Relaxed structures from a DFT study of these cases:
- a 2-atom Re cluster on bare GaN(10-10)
- a single Re adatom on bare GaN(10-10)
- a 3-atom Re cluster on bare GaN(10-10)
- a 4-atom Re cluster on bare GaN(10-10)
- a 5-atom Re cluster on bare GaN(10-10)
- a 6-atom Re cluster on bare GaN(10-10)

They can include metastable forms and reference structures, such as a clean host or a free molecule. Learned potentials proposed many of the starting structures, and made any amorphous part.

A slab (Ga48N48Re5, net moment 1 μB), relaxed in rev-vdW-DF2 with the first 48 atoms held:
101
Lattice="10.8451 0 0 -4.9375 9.0948 0 0 0 27.6" pbc="T T F"
N 8.517 0.959 2
N 0.464 2.475 2
N 3.256 3.991 2
N 6.048 5.507 2
N -2.005 7.022 2
N 0.787 8.538 2
Ga 1.319 0.9 2.248
Ga 4.111 2.416 2.248
Ga 6.903 3.932 2.248
Ga -1.15 5.448 2.248
Ga 1.642 6.964 2.248
Ga 4.434 8.479 2.248
Ga 6.825 0.746 2.797
Ga -1.228 2.262 2.797
Ga 1.564 3.778 2.797
Ga 4.356 5.293 2.797
Ga -3.697 6.809 2.797
Ga -0.904 8.325 2.797
N 3.105 0.939 2.882
N 5.898 2.455 2.882
N -2.156 3.97 2.882
N 0.637 5.486 2.882
N 3.429 7.002 2.882
N -4.624 8.518 2.882
N 7.118 0.207 4.729
N -0.935 1.723 4.729
N 1.857 3.238 4.729
N 4.649 4.754 4.729
N -3.404 6.27 4.729
N -0.612 7.786 4.729
Ga -0.011 0.02 4.779
Ga 2.781 1.536 4.779
Ga 5.573 3.052 4.779
Ga -2.48 4.567 4.779
Ga 0.312 6.083 4.779
Ga 3.105 7.599 4.779
N 1.699 0.199 5.649
Ga 8.215 1.514 5.622
N 4.491 1.715 5.649
Ga 0.162 3.03 5.622
N 7.284 3.231 5.649
Ga 2.955 4.546 5.622
N -0.77 4.747 5.649
Ga 5.747 6.062 5.622
N 2.023 6.263 5.649
Ga -2.306 7.578 5.622
N 4.815 7.778 5.649
Ga 0.486 9.093 5.622
Ga 1.401 0.767 7.526
N 8.513 0.963 7.502
Ga 4.179 2.274 7.509
N 0.453 2.483 7.519
Ga 6.99 3.799 7.507
N 3.247 3.987 7.48
Ga -1.075 5.303 7.543
N 6.059 5.512 7.477
Ga 1.689 6.822 7.498
N -2.006 7.028 7.523
Ga 4.517 8.354 7.5
N 0.787 8.548 7.505
N 5.898 2.46 8.389
Ga 1.568 3.806 8.43
Ga 4.348 5.319 8.376
Ga 7.124 6.808 8.442
N 3.405 7.022 8.358
Ga -0.894 8.35 8.441
N -4.635 8.536 8.436
Ga 6.829 0.758 8.465
N 3.105 0.971 8.471
Ga 9.581 2.266 8.459
N 8.66 3.992 8.482
N 0.627 5.52 8.477
Ga 5.618 3.028 10.206
N 4.695 4.727 10.158
Ga 3.055 7.582 10.174
Ga 0.05 0.043 10.303
N 7.118 0.21 10.329
N 9.891 1.7 10.339
N 1.887 3.225 10.325
N 7.429 6.226 10.349
Ga 2.771 1.496 10.366
Ga -2.426 4.539 10.389
Ga 0.302 6.047 10.39
N -0.584 7.792 10.352
Ga 0.099 3.138 10.992
Ga -2.376 7.686 10.999
N 4.789 7.753 11.034
N 1.696 0.195 11.245
N 2.069 6.241 11.19
N 4.507 1.785 11.262
N 7.275 3.184 11.271
Ga 3.062 4.477 11.253
N -0.759 4.741 11.273
Ga 5.744 5.957 11.337
Ga 5.467 0.004 11.371
Ga 8.338 1.233 11.625
Re 4.391 7.879 12.917
Re 4.725 2.476 13.118
Re 6.741 3.341 13.105
Re 2.669 6.509 13.081
Re 4.509 4.905 13.298

A slab (Ga48N48Re5, net moment 1 μB), relaxed in PBEsol with the first 48 atoms held:
101
Lattice="10.8451 0 0 -4.9375 9.0948 0 0 0 27.6" pbc="T T F"
N 8.517 0.959 2
N 0.464 2.475 2
N 3.256 3.991 2
N 6.048 5.507 2
N -2.005 7.022 2
N 0.787 8.538 2
Ga 1.319 0.9 2.248
Ga 4.111 2.416 2.248
Ga 6.903 3.932 2.248
Ga -1.15 5.448 2.248
Ga 1.642 6.964 2.248
Ga 4.434 8.479 2.248
Ga 6.825 0.746 2.797
Ga -1.228 2.262 2.797
Ga 1.564 3.778 2.797
Ga 4.356 5.293 2.797
Ga -3.697 6.809 2.797
Ga -0.904 8.325 2.797
N 3.105 0.939 2.882
N 5.898 2.455 2.882
N -2.156 3.97 2.882
N 0.637 5.486 2.882
N 3.429 7.002 2.882
N -4.624 8.518 2.882
N 7.118 0.207 4.729
N -0.935 1.723 4.729
N 1.857 3.238 4.729
N 4.649 4.754 4.729
N -3.404 6.27 4.729
N -0.612 7.786 4.729
Ga -0.011 0.02 4.779
Ga 2.781 1.536 4.779
Ga 5.573 3.052 4.779
Ga -2.48 4.567 4.779
Ga 0.312 6.083 4.779
Ga 3.105 7.599 4.779
N 1.699 0.199 5.649
Ga 8.215 1.514 5.622
N 4.491 1.715 5.649
Ga 0.162 3.03 5.622
N 7.284 3.231 5.649
Ga 2.955 4.546 5.622
N -0.77 4.747 5.649
Ga 5.747 6.062 5.622
N 2.023 6.263 5.649
Ga -2.306 7.578 5.622
N 4.815 7.778 5.649
Ga 0.486 9.093 5.622
Ga 1.392 0.776 7.505
N 8.523 0.964 7.48
Ga 4.198 2.272 7.519
N 0.449 2.486 7.508
Ga 6.981 3.801 7.51
N 3.245 3.972 7.455
Ga -1.078 5.286 7.53
N 6.044 5.509 7.461
Ga 1.696 6.829 7.487
N -1.992 7.015 7.475
Ga 4.514 8.354 7.482
N 0.796 8.555 7.493
Ga 4.325 5.3 8.339
Ga 7.131 6.827 8.348
Ga 6.839 0.798 8.402
N 3.09 0.96 8.411
Ga 9.58 2.273 8.429
N 5.908 2.491 8.432
Ga 1.58 3.795 8.406
N 0.639 5.509 8.432
N 3.41 7.023 8.352
Ga -0.915 8.353 8.358
N 6.199 8.542 8.404
N 8.655 3.983 8.467
N 4.618 4.71 10.116
N -3.362 6.237 10.181
Ga 3.104 7.613 10.158
Ga 0.04 0.055 10.272
N 7.162 0.229 10.266
Ga 2.797 1.489 10.34
N 9.867 1.708 10.309
Ga 5.582 3.02 10.328
N 1.891 3.217 10.29
Ga 0.296 6.007 10.311
N -0.581 7.739 10.272
Ga 8.392 4.513 10.386
Ga 5.383 0.125 10.891
Ga 0.102 3.138 10.907
Ga -2.39 7.695 10.868
Ga 5.747 6.02 11.038
N 4.838 7.729 11.036
N 4.5 1.692 11.132
N 2.057 6.273 11.15
N 1.696 0.182 11.159
N -0.753 4.727 11.198
Ga 3.083 4.412 11.276
N 7.226 3.297 11.47
Ga 8.265 1.4 11.573
Re 6.262 4.463 12.826
Re 2.676 6.514 12.936
Re 4.302 8.086 12.881
Re 4.1 4.678 13.697
Re 5.43 6.485 14.223

A slab (Ga48N48Re5, net moment 1 μB), relaxed in rev-vdW-DF2 with the first 48 atoms held:
101
Lattice="10.8451 0 0 -4.9375 9.0948 0 0 0 27.6" pbc="T T F"
N 8.517 0.959 2
N 0.464 2.475 2
N 3.256 3.991 2
N 6.048 5.507 2
N -2.005 7.022 2
N 0.787 8.538 2
Ga 1.319 0.9 2.248
Ga 4.111 2.416 2.248
Ga 6.903 3.932 2.248
Ga -1.15 5.448 2.248
Ga 1.642 6.964 2.248
Ga 4.434 8.479 2.248
Ga 6.825 0.746 2.797
Ga -1.228 2.262 2.797
Ga 1.564 3.778 2.797
Ga 4.356 5.293 2.797
Ga -3.697 6.809 2.797
Ga -0.904 8.325 2.797
N 3.105 0.939 2.882
N 5.898 2.455 2.882
N -2.156 3.97 2.882
N 0.637 5.486 2.882
N 3.429 7.002 2.882
N -4.624 8.518 2.882
N 7.118 0.207 4.729
N -0.935 1.723 4.729
N 1.857 3.238 4.729
N 4.649 4.754 4.729
N -3.404 6.27 4.729
N -0.612 7.786 4.729
Ga -0.011 0.02 4.779
Ga 2.781 1.536 4.779
Ga 5.573 3.052 4.779
Ga -2.48 4.567 4.779
Ga 0.312 6.083 4.779
Ga 3.105 7.599 4.779
N 1.699 0.199 5.649
Ga 8.215 1.514 5.622
N 4.491 1.715 5.649
Ga 0.162 3.03 5.622
N 7.284 3.231 5.649
Ga 2.955 4.546 5.622
N -0.77 4.747 5.649
Ga 5.747 6.062 5.622
N 2.023 6.263 5.649
Ga -2.306 7.578 5.622
N 4.815 7.778 5.649
Ga 0.486 9.093 5.622
Ga 1.392 0.772 7.525
N 8.524 0.965 7.495
Ga 4.197 2.268 7.535
N 0.449 2.487 7.524
Ga 6.984 3.798 7.527
N 3.245 3.974 7.471
Ga -1.074 5.284 7.549
N 6.044 5.51 7.476
Ga 1.699 6.826 7.505
N -1.995 7.015 7.489
Ga 4.517 8.35 7.501
N 0.795 8.555 7.507
Ga 6.843 0.791 8.436
N 3.089 0.959 8.449
Ga 1.581 3.792 8.44
Ga 4.33 5.295 8.378
Ga 7.133 6.823 8.384
N 3.412 7.023 8.389
Ga -0.914 8.348 8.39
N 6.198 8.542 8.446
Ga 9.583 2.268 8.465
N 5.908 2.488 8.459
N 8.657 3.983 8.501
N 0.639 5.511 8.471
N 4.621 4.714 10.17
N -3.365 6.239 10.229
Ga 3.11 7.608 10.207
Ga 0.034 0.049 10.33
N 7.164 0.231 10.313
N 1.89 3.22 10.337
N -0.581 7.74 10.316
Ga 2.795 1.487 10.391
N 9.862 1.709 10.359
Ga 5.587 3.017 10.362
Ga -2.45 4.512 10.433
Ga 0.304 6.006 10.367
Ga 5.385 0.125 10.964
Ga 0.105 3.13 10.994
Ga -2.386 7.687 10.958
Ga 5.752 6.016 11.116
N 4.83 7.73 11.13
N 1.691 0.184 11.237
N 4.498 1.701 11.198
N 2.066 6.275 11.227
N -0.753 4.732 11.275
Ga 3.09 4.4 11.352
N 7.213 3.31 11.528
Ga 8.262 1.402 11.662
Re 6.268 4.459 12.925
Re 2.652 6.515 13.034
Re 4.29 8.088 12.993
Re 4.092 4.661 13.798
Re 5.421 6.482 14.348

A slab (Ga48N48Re6, net moment 2 μB), relaxed in r2SCAN+rVV10 with the first 48 atoms held:
102
Lattice="10.8451 0 0 -4.9375 9.0948 0 0 0 27.6" pbc="T T F"
N 8.517 0.959 2
N 0.464 2.475 2
N 3.256 3.991 2
N 6.048 5.507 2
N -2.005 7.022 2
N 0.787 8.538 2
Ga 1.319 0.9 2.248
Ga 4.111 2.416 2.248
Ga 6.903 3.932 2.248
Ga -1.15 5.448 2.248
Ga 1.642 6.964 2.248
Ga 4.434 8.479 2.248
Ga 6.825 0.746 2.797
Ga -1.228 2.262 2.797
Ga 1.564 3.778 2.797
Ga 4.356 5.293 2.797
Ga -3.697 6.809 2.797
Ga -0.904 8.325 2.797
N 3.105 0.939 2.882
N 5.898 2.455 2.882
N -2.156 3.97 2.882
N 0.637 5.486 2.882
N 3.429 7.002 2.882
N -4.624 8.518 2.882
N 7.118 0.207 4.729
N -0.935 1.723 4.729
N 1.857 3.238 4.729
N 4.649 4.754 4.729
N -3.404 6.27 4.729
N -0.612 7.786 4.729
Ga -0.011 0.02 4.779
Ga 2.781 1.536 4.779
Ga 5.573 3.052 4.779
Ga -2.48 4.567 4.779
Ga 0.312 6.083 4.779
Ga 3.105 7.599 4.779
N 1.699 0.199 5.649
Ga 8.215 1.514 5.622
N 4.491 1.715 5.649
Ga 0.162 3.03 5.622
N 7.284 3.231 5.649
Ga 2.955 4.546 5.622
N -0.77 4.747 5.649
Ga 5.747 6.062 5.622
N 2.023 6.263 5.649
Ga -2.306 7.578 5.622
N 4.815 7.778 5.649
Ga 0.486 9.093 5.622
N 3.244 3.979 7.446
N 6.066 5.509 7.443
Ga 1.399 0.767 7.516
N 8.516 0.958 7.482
Ga 4.192 2.279 7.51
N 0.448 2.472 7.489
Ga 6.98 3.79 7.504
Ga -1.082 5.297 7.513
Ga 1.696 6.833 7.483
N -1.999 7.025 7.491
Ga 4.517 8.355 7.488
N 0.791 8.553 7.489
Ga 4.34 5.33 8.289
Ga 6.839 0.772 8.414
N 3.11 0.969 8.439
Ga 9.583 2.259 8.422
N 5.898 2.463 8.426
Ga 1.557 3.802 8.36
N 8.666 3.977 8.424
N 0.624 5.52 8.413
Ga 7.127 6.817 8.376
N 3.402 7.036 8.357
Ga -0.906 8.355 8.37
N 6.205 8.534 8.409
N 4.678 4.731 10.027
N 1.867 3.205 10.213
N -3.37 6.223 10.223
Ga 3.08 7.582 10.189
Ga 0.034 0.021 10.29
N 7.119 0.207 10.283
Ga 2.777 1.5 10.347
N 9.892 1.684 10.286
Ga 5.628 3.042 10.283
Ga -2.43 4.5 10.324
Ga 0.288 6.033 10.303
N -0.581 7.795 10.299
Ga 0.096 3.134 10.883
Ga -2.39 7.684 10.89
Ga 5.372 0.167 11.005
Ga 3.081 4.46 11.043
Ga 5.742 5.949 11.131
N 2.026 6.207 11.108
N 4.841 7.691 11.051
N 1.703 0.178 11.158
N -0.751 4.727 11.155
N 4.461 1.8 11.33
N 7.339 3.197 11.31
Ga 8.309 1.351 11.57
Re 6.342 4.194 12.787
Re 2.719 6.267 12.947
Re 4.227 7.939 12.905
Re 4.269 3.373 13.038
Re 5.108 5.884 14.175
Re 3.201 4.761 14.768

A slab (Ga48N48Re6, net moment 2 μB), relaxed in r2SCAN+rVV10 with the first 48 atoms held:
102
Lattice="10.8451 0 0 -4.9375 9.0948 0 0 0 27.6" pbc="T T F"
N 8.517 0.959 2
N 0.464 2.475 2
N 3.256 3.991 2
N 6.048 5.507 2
N -2.005 7.022 2
N 0.787 8.538 2
Ga 1.319 0.9 2.248
Ga 4.111 2.416 2.248
Ga 6.903 3.932 2.248
Ga -1.15 5.448 2.248
Ga 1.642 6.964 2.248
Ga 4.434 8.479 2.248
Ga 6.825 0.746 2.797
Ga -1.228 2.262 2.797
Ga 1.564 3.778 2.797
Ga 4.356 5.293 2.797
Ga -3.697 6.809 2.797
Ga -0.904 8.325 2.797
N 3.105 0.939 2.882
N 5.898 2.455 2.882
N -2.156 3.97 2.882
N 0.637 5.486 2.882
N 3.429 7.002 2.882
N -4.624 8.518 2.882
N 7.118 0.207 4.729
N -0.935 1.723 4.729
N 1.857 3.238 4.729
N 4.649 4.754 4.729
N -3.404 6.27 4.729
N -0.612 7.786 4.729
Ga -0.011 0.02 4.779
Ga 2.781 1.536 4.779
Ga 5.573 3.052 4.779
Ga -2.48 4.567 4.779
Ga 0.312 6.083 4.779
Ga 3.105 7.599 4.779
N 1.699 0.199 5.649
Ga 8.215 1.514 5.622
N 4.491 1.715 5.649
Ga 0.162 3.03 5.622
N 7.284 3.231 5.649
Ga 2.955 4.546 5.622
N -0.77 4.747 5.649
Ga 5.747 6.062 5.622
N 2.023 6.263 5.649
Ga -2.306 7.578 5.622
N 4.815 7.778 5.649
Ga 0.486 9.093 5.622
Ga 1.406 0.787 7.463
N 8.518 0.972 7.481
Ga 4.197 2.288 7.506
N 0.453 2.481 7.485
Ga 6.975 3.797 7.503
N 3.247 3.997 7.503
Ga -1.074 5.316 7.502
N 6.045 5.502 7.469
Ga 1.701 6.816 7.512
N -1.999 7.022 7.463
Ga 4.479 8.342 7.462
N 0.793 8.546 7.493
N 6.212 8.528 8.261
Ga 6.837 0.785 8.402
N 3.097 0.961 8.386
Ga 9.596 2.299 8.42
N 5.898 2.49 8.434
Ga 1.524 3.788 8.41
N -2.167 3.999 8.41
Ga 4.366 5.318 8.393
N 0.601 5.502 8.448
Ga -3.702 6.822 8.365
N 3.415 7.022 8.392
Ga -0.924 8.331 8.375
Ga 10.795 0.071 10.013
Ga 2.833 1.559 10.243
N 9.883 1.748 10.247
N -3.358 6.228 10.161
Ga 3.054 7.563 10.249
N -0.604 7.735 10.244
N 7.137 0.207 10.268
Ga 5.58 2.99 10.331
N 1.844 3.226 10.281
Ga -2.438 4.495 10.266
N 4.699 4.735 10.279
Ga 0.352 6.031 10.355
Ga 5.355 0.101 10.879
N 1.649 0.169 10.897
Ga 2.906 4.663 10.895
N 4.881 7.763 10.904
N 4.481 1.682 11.151
Ga 5.837 6.049 11.189
N 2.049 6.254 11.159
Ga -2.318 7.539 11.161
N 7.288 3.199 11.27
N -0.75 4.703 11.343
Ga 8.329 1.334 11.447
Ga 0.254 2.786 11.462
Re 1.064 0.358 12.748
Re 5.021 8.351 12.744
Re 7.258 4.158 13.008
Re -1.681 5.323 12.962
Re 6.532 6.45 13.675
Re -2.345 7.606 13.706

A slab (Ga48N48Re6), relaxed in r2SCAN+rVV10 with the first 48 atoms held:
102
Lattice="10.8451 0 0 -4.9375 9.0948 0 0 0 27.6" pbc="T T F"
N 8.517 0.959 2
N 0.464 2.475 2
N 3.256 3.991 2
N 6.048 5.507 2
N -2.005 7.022 2
N 0.787 8.538 2
Ga 1.319 0.9 2.248
Ga 4.111 2.416 2.248
Ga 6.903 3.932 2.248
Ga -1.15 5.448 2.248
Ga 1.642 6.964 2.248
Ga 4.434 8.479 2.248
Ga 6.825 0.746 2.797
Ga -1.228 2.262 2.797
Ga 1.564 3.778 2.797
Ga 4.356 5.293 2.797
Ga -3.697 6.809 2.797
Ga -0.904 8.325 2.797
N 3.105 0.939 2.882
N 5.898 2.455 2.882
N -2.156 3.97 2.882
N 0.637 5.486 2.882
N 3.429 7.002 2.882
N -4.624 8.518 2.882
N 7.118 0.207 4.729
N -0.935 1.723 4.729
N 1.857 3.238 4.729
N 4.649 4.754 4.729
N -3.404 6.27 4.729
N -0.612 7.786 4.729
Ga -0.011 0.02 4.779
Ga 2.781 1.536 4.779
Ga 5.573 3.052 4.779
Ga -2.48 4.567 4.779
Ga 0.312 6.083 4.779
Ga 3.105 7.599 4.779
N 1.699 0.199 5.649
Ga 8.215 1.514 5.622
N 4.491 1.715 5.649
Ga 0.162 3.03 5.622
N 7.284 3.231 5.649
Ga 2.955 4.546 5.622
N -0.77 4.747 5.649
Ga 5.747 6.062 5.622
N 2.023 6.263 5.649
Ga -2.306 7.578 5.622
N 4.815 7.778 5.649
Ga 0.486 9.093 5.622
Ga 1.386 0.757 7.508
N 8.507 0.957 7.485
Ga 4.165 2.271 7.47
N 0.451 2.474 7.49
Ga 6.993 3.808 7.471
N 3.249 3.992 7.464
Ga -1.063 5.319 7.508
N 6.049 5.513 7.471
Ga 1.706 6.835 7.496
N -2.001 7.033 7.502
Ga 4.51 8.355 7.494
N 0.793 8.546 7.49
N 5.897 2.455 8.283
Ga 6.823 0.753 8.441
N 3.095 0.957 8.398
Ga 9.584 2.259 8.4
Ga 1.556 3.81 8.367
N -2.162 3.99 8.393
Ga 4.328 5.339 8.351
N 0.637 5.527 8.437
Ga 7.12 6.829 8.386
N 3.408 7.042 8.385
Ga -0.884 8.354 8.412
N 6.193 8.539 8.428
Ga 5.552 3.062 10.043
N 4.628 4.74 10.137
N 1.852 3.201 10.215
Ga 3.12 7.599 10.231
N 7.133 0.198 10.302
Ga 2.749 1.482 10.267
N 9.89 1.674 10.283
Ga -2.404 4.585 10.25
Ga 0.316 6.05 10.34
N 7.452 6.246 10.256
N -0.562 7.784 10.303
Ga -4.909 9.088 10.325
Ga 0.087 3.13 10.89
Ga -2.356 7.696 10.906
N 4.52 1.756 10.981
N 7.225 3.264 10.965
N 4.831 7.714 11.149
N 1.712 0.185 11.158
Ga 3.019 4.415 11.176
N -0.757 4.726 11.156
Ga 5.781 5.891 11.2
N 2.064 6.274 11.187
Ga 8.231 1.46 11.365
Ga 0.529 9.082 11.374
Re 6.856 3.195 12.839
Re 4.887 2.139 12.858
Re 2.579 6.265 13.082
Re 4.559 7.328 13.07
Re 3.323 3.956 13.649
Re 5.326 5.041 13.635

A slab (Ga48N48Re6, net moment 2 μB), relaxed in r2SCAN+rVV10 with the first 48 atoms held:
102
Lattice="10.8451 0 0 -4.9375 9.0948 0 0 0 27.6" pbc="T T F"
N 8.517 0.959 2
N 0.464 2.475 2
N 3.256 3.991 2
N 6.048 5.507 2
N -2.005 7.022 2
N 0.787 8.538 2
Ga 1.319 0.9 2.248
Ga 4.111 2.416 2.248
Ga 6.903 3.932 2.248
Ga -1.15 5.448 2.248
Ga 1.642 6.964 2.248
Ga 4.434 8.479 2.248
Ga 6.825 0.746 2.797
Ga -1.228 2.262 2.797
Ga 1.564 3.778 2.797
Ga 4.356 5.293 2.797
Ga -3.697 6.809 2.797
Ga -0.904 8.325 2.797
N 3.105 0.939 2.882
N 5.898 2.455 2.882
N -2.156 3.97 2.882
N 0.637 5.486 2.882
N 3.429 7.002 2.882
N -4.624 8.518 2.882
N 7.118 0.207 4.729
N -0.935 1.723 4.729
N 1.857 3.238 4.729
N 4.649 4.754 4.729
N -3.404 6.27 4.729
N -0.612 7.786 4.729
Ga -0.011 0.02 4.779
Ga 2.781 1.536 4.779
Ga 5.573 3.052 4.779
Ga -2.48 4.567 4.779
Ga 0.312 6.083 4.779
Ga 3.105 7.599 4.779
N 1.699 0.199 5.649
Ga 8.215 1.514 5.622
N 4.491 1.715 5.649
Ga 0.162 3.03 5.622
N 7.284 3.231 5.649
Ga 2.955 4.546 5.622
N -0.77 4.747 5.649
Ga 5.747 6.062 5.622
N 2.023 6.263 5.649
Ga -2.306 7.578 5.622
N 4.815 7.778 5.649
Ga 0.486 9.093 5.622
N -2.016 7.012 7.445
N 0.802 8.539 7.448
Ga 1.382 0.765 7.488
N 8.522 0.974 7.49
Ga 4.197 2.3 7.485
N 0.462 2.473 7.48
Ga 6.993 3.788 7.527
N 3.244 3.995 7.489
Ga -1.08 5.307 7.504
N 6.051 5.502 7.489
Ga 1.711 6.819 7.506
Ga 4.498 8.343 7.499
Ga -0.926 8.36 8.297
Ga 6.803 0.766 8.363
N 3.099 0.984 8.356
Ga -1.215 2.299 8.418
N 5.872 2.48 8.434
Ga 1.534 3.774 8.407
N -2.149 4.005 8.444
Ga 4.346 5.307 8.362
N 0.627 5.485 8.421
Ga -3.688 6.832 8.381
N 3.407 7.01 8.418
N 6.207 8.536 8.382
N -0.613 7.747 10.036
N 7.133 0.176 10.218
Ga 2.827 1.543 10.196
N -3.379 6.226 10.235
Ga 5.847 9.085 10.243
N -0.904 1.734 10.278
Ga 5.622 3.013 10.348
N 1.848 3.226 10.277
N 4.657 4.724 10.291
Ga 0.278 6.028 10.269
Ga 3.155 7.59 10.302
Ga 8.39 4.503 10.359
N 1.728 0.124 10.948
Ga 8.162 1.626 10.888
Ga 2.879 4.639 10.945
Ga 5.71 6.198 10.9
Ga -2.222 7.535 11.147
N 4.827 7.773 11.143
Ga 0.476 8.947 11.065
N 4.526 1.657 11.196
N 7.293 3.202 11.17
N 2.03 6.287 11.259
N -0.803 4.774 11.377
Ga 0.223 2.877 11.594
Re 1.757 0.71 12.812
Re -0.975 6.186 12.865
Re 1.001 7.234 12.883
Re 3.975 0.978 13.017
Re -2.358 7.866 14.112
Re -0.171 8.448 14.631

A slab (Ga48N48Re6), relaxed in r2SCAN+rVV10 with the first 48 atoms held:
102
Lattice="10.8451 0 0 -4.9375 9.0948 0 0 0 27.6" pbc="T T F"
N 8.517 0.959 2
N 0.464 2.475 2
N 3.256 3.991 2
N 6.048 5.507 2
N -2.005 7.022 2
N 0.787 8.538 2
Ga 1.319 0.9 2.248
Ga 4.111 2.416 2.248
Ga 6.903 3.932 2.248
Ga -1.15 5.448 2.248
Ga 1.642 6.964 2.248
Ga 4.434 8.479 2.248
Ga 6.825 0.746 2.797
Ga -1.228 2.262 2.797
Ga 1.564 3.778 2.797
Ga 4.356 5.293 2.797
Ga -3.697 6.809 2.797
Ga -0.904 8.325 2.797
N 3.105 0.939 2.882
N 5.898 2.455 2.882
N -2.156 3.97 2.882
N 0.637 5.486 2.882
N 3.429 7.002 2.882
N -4.624 8.518 2.882
N 7.118 0.207 4.729
N -0.935 1.723 4.729
N 1.857 3.238 4.729
N 4.649 4.754 4.729
N -3.404 6.27 4.729
N -0.612 7.786 4.729
Ga -0.011 0.02 4.779
Ga 2.781 1.536 4.779
Ga 5.573 3.052 4.779
Ga -2.48 4.567 4.779
Ga 0.312 6.083 4.779
Ga 3.105 7.599 4.779
N 1.699 0.199 5.649
Ga 8.215 1.514 5.622
N 4.491 1.715 5.649
Ga 0.162 3.03 5.622
N 7.284 3.231 5.649
Ga 2.955 4.546 5.622
N -0.77 4.747 5.649
Ga 5.747 6.062 5.622
N 2.023 6.263 5.649
Ga -2.306 7.578 5.622
N 4.815 7.778 5.649
Ga 0.486 9.093 5.622
Ga 1.401 0.789 7.481
N 8.528 0.966 7.484
Ga 4.176 2.267 7.53
N 0.46 2.482 7.463
Ga 6.943 3.779 7.476
N 3.23 3.976 7.512
Ga -1.068 5.305 7.482
N 6.036 5.505 7.485
Ga 1.724 6.847 7.485
N -1.983 7.023 7.47
Ga 4.504 8.345 7.494
N 0.797 8.571 7.502
N 8.656 3.958 8.323
N 0.644 5.498 8.348
Ga -3.683 6.848 8.349
N -4.609 8.537 8.331
Ga 6.86 0.792 8.423
Ga -1.21 2.27 8.421
N 5.882 2.483 8.443
Ga 1.511 3.753 8.439
Ga 4.317 5.32 8.358
N 3.413 7.037 8.406
Ga -0.938 8.375 8.384
N 3.053 0.98 8.458
Ga 8.285 4.574 10.084
N -0.778 1.715 10.201
Ga 0.403 6.164 10.152
N -3.399 6.279 10.194
N -0.565 7.819 10.203
Ga -4.848 9.066 10.167
N 7.212 0.242 10.337
Ga 5.512 3.008 10.325
N 4.608 4.733 10.279
Ga 3.131 7.577 10.326
Ga 2.762 1.469 10.401
N 1.739 3.178 10.376
N -0.826 4.826 10.813
Ga 5.395 0.153 10.897
Ga 2.804 4.647 10.929
Ga 5.686 6.202 10.851
N 2.012 6.283 11.135
N 4.861 7.818 11.081
N 1.756 0.015 11.245
N 4.471 1.704 11.185
N 7.183 3.343 11.202
Ga 8.577 1.264 11.333
Ga -2.123 7.359 11.399
Re 0.011 3.22 11.73
Re 8.351 3.458 12.69
Ga 0.758 0.305 12.835
Re -0.814 5.249 12.821
Re -0.843 1.917 13.744
Re 0.704 3.719 14.039
Re -1.555 4.045 14.826

A slab (Ga48N48Re6), relaxed in PBEsol with the first 48 atoms held:
102
Lattice="10.8451 0 0 -4.9375 9.0948 0 0 0 27.6" pbc="T T F"
N 8.517 0.959 2
N 0.464 2.475 2
N 3.256 3.991 2
N 6.048 5.507 2
N -2.005 7.022 2
N 0.787 8.538 2
Ga 1.319 0.9 2.248
Ga 4.111 2.416 2.248
Ga 6.903 3.932 2.248
Ga -1.15 5.448 2.248
Ga 1.642 6.964 2.248
Ga 4.434 8.479 2.248
Ga 6.825 0.746 2.797
Ga -1.228 2.262 2.797
Ga 1.564 3.778 2.797
Ga 4.356 5.293 2.797
Ga -3.697 6.809 2.797
Ga -0.904 8.325 2.797
N 3.105 0.939 2.882
N 5.898 2.455 2.882
N -2.156 3.97 2.882
N 0.637 5.486 2.882
N 3.429 7.002 2.882
N -4.624 8.518 2.882
N 7.118 0.207 4.729
N -0.935 1.723 4.729
N 1.857 3.238 4.729
N 4.649 4.754 4.729
N -3.404 6.27 4.729
N -0.612 7.786 4.729
Ga -0.011 0.02 4.779
Ga 2.781 1.536 4.779
Ga 5.573 3.052 4.779
Ga -2.48 4.567 4.779
Ga 0.312 6.083 4.779
Ga 3.105 7.599 4.779
N 1.699 0.199 5.649
Ga 8.215 1.514 5.622
N 4.491 1.715 5.649
Ga 0.162 3.03 5.622
N 7.284 3.231 5.649
Ga 2.955 4.546 5.622
N -0.77 4.747 5.649
Ga 5.747 6.062 5.622
N 2.023 6.263 5.649
Ga -2.306 7.578 5.622
N 4.815 7.778 5.649
Ga 0.486 9.093 5.622
Ga 1.386 0.756 7.513
N 8.506 0.957 7.49
Ga 4.164 2.273 7.474
N 0.452 2.474 7.494
Ga 6.995 3.808 7.474
N 3.249 3.993 7.469
Ga -1.063 5.319 7.513
N 6.049 5.513 7.475
Ga 1.707 6.836 7.5
N -2.002 7.034 7.506
Ga 4.51 8.354 7.499
N 0.792 8.547 7.494
N 5.897 2.454 8.289
Ga 6.823 0.752 8.449
N 3.096 0.959 8.408
Ga 9.585 2.258 8.41
Ga 1.556 3.81 8.375
N -2.162 3.99 8.4
Ga 4.329 5.338 8.361
N 0.637 5.528 8.445
Ga 7.12 6.827 8.396
N 3.407 7.042 8.393
Ga -0.885 8.354 8.42
N 6.192 8.538 8.438
Ga 5.568 3.068 10.052
N 1.853 3.205 10.227
N 4.627 4.741 10.153
Ga 3.121 7.597 10.244
N 7.131 0.197 10.315
Ga 2.742 1.483 10.274
N 9.889 1.671 10.296
Ga -2.403 4.58 10.263
Ga 0.312 6.049 10.349
N 7.452 6.243 10.267
N -0.56 7.788 10.318
Ga -4.911 9.086 10.339
Ga 0.083 3.134 10.896
Ga -2.359 7.699 10.911
N 4.515 1.771 11.005
N 7.236 3.253 10.977
N 1.71 0.188 11.178
Ga 3.022 4.417 11.196
N -0.758 4.73 11.177
Ga 5.787 5.878 11.226
N 2.052 6.286 11.212
N 4.829 7.71 11.171
Ga 8.225 1.466 11.381
Ga 0.543 9.068 11.393
Re 4.882 2.136 12.853
Re 6.843 3.19 12.861
Re 2.598 6.248 13.088
Re 4.557 7.307 13.08
Re 3.345 3.945 13.666
Re 5.333 5.035 13.656
